Calculated properties

DFT (r2SCAN) gives Sr2Cu(OH)6 in #14 a root-mean-square displacement of Sr along one axis at 0 K of 0.042 Å, a root-mean-square displacement of Cu along one axis at 0 K of 0.043 Å, a root-mean-square displacement of O along one axis at 0 K of 0.066 Å and a root-mean-square displacement of H along one axis at 0 K of 0.132 Å.

DFT (r2SCAN) predicts that monoclinic Li$_2$AlO(BO$_3$) in #14 has a root-mean-square displacement of Li along one axis at 0 K of 0.082 Å, a root-mean-square displacement of Al along one axis at 0 K of 0.045 Å, a root-mean-square displacement of B along one axis at 0 K of 0.054 Å and a root-mean-square displacement of O along one axis at 0 K of 0.058 Å.